Simulation summary

Q: What does r2SCAN meta-GGA give for a sheet of HfSn3S6Se2?
A: The electron affinity χ is 5.8 eV.

Q: What does PET-OMAD-S+D3(BJ) (machine-learned potential) give for an ultrathin sheet of Ga3Te2Se (C2/m) (1-layer slab)?
A: The cleavage energy E_cl is 0.5 J/m2.

Q: What does DFT (PBE) give for the (100) surface plane of In2Ga2AlAs5 (Imm2) (film 4.1 angstroms in thickness)?
A: The electron affinity χ is 3.6 eV.

Q: What does r2SCAN+D3(BJ) give for Zr replacing Sn (Zr_{Sn}) in TiSn2S6 (P-3m1) (1 out of 8)?
A: The ΔE_sub is -3.2 eV.

Q: What does DFT (PBEsol) give for a (0001)-oriented film of Ga (~12 Å thick)?
A: The electron work function is 4.5 eV.

Task: estimate the r2SCAN meta-GGA result for Nb replacing Ti (Nb_{Ti}) in TiTaC2 (P4/mmm) (1 out of 8).
Answer: density of states within about 0.4 eV of the Fermi energy 0.283 states/eV per atom

Task: estimate the DFT (PBEsol) result for Sb2SeSI2 (Pmn21).
Answer: calculated band gap 1.2 eV

Q: What does DFT-LDA give for Nb2W2S5Se3 (P3m1) (remark: doubtful: it includes the strain energy of another functional's geometry)?
A: The heat of formation is -0.9 eV atom⁻¹.

Q: What does r2SCAN meta-GGA give for the (001) surface plane of NaCl-type MgSe (film 16.3 angstroms in thickness)?
A: The calculated minimum vertical band gap is 2.761 eV.
In experiments on bulk MgSe (zinc blende, F-43m), the band gap is 4.05 eV (300 K).

Task: estimate the DFT (PBEsol) result for the (100) surface plane of ZrNiSi2 (Pmn21) (film 9.7 angstroms in thickness) (remark: doubtful: it includes the strain energy of another functional's geometry).
Answer: surface formation energy 1.6 J/m2

Q: What does DFT (PBEsol) give for Cd replacing Al (Cd_{Al}) in SrAl2Si2 (P-3m1) (1 out of 12)?
A: The ΔE_sub is 0.6 eV.

Q: What does DFT-LDA give for Si substituting for Ga in In3GaTeSe3 (P3m1) (1 in 4) (remark: doubtful: it includes the strain energy of another functional's geometry)?
A: The ΔE_sub is 1.3 eV.

Task: estimate the PBEsol+D3 result for an ultrathin sheet of InAlTe3 (Cm) (number of layers: 2).
Answer: density of states within about 0.2 eV of the Fermi energy 0.158 states/eV per atom

Task: estimate the DFT (PBEsol) result for the (0001) surface plane of beta-Sn3N4 (film 6.9 angstroms in thickness).
Answer: electron affinity χ 5.1 eV

Q: What does r2SCAN meta-GGA give for Ni3PtSi4 (Pm)?
A: The cell length a is 5.219 Å, the lattice constant b is 3.417 Å and the c-axis length is 5.707 Å.

Task: estimate the DFT (PBEsol) result for spinel ZnGa2O4 (Fd-3m).
Answer: ε(0) 11
When it is measured, the static permittivity is 9.8 (spinel, at 9 GHz, depends on ceramic density).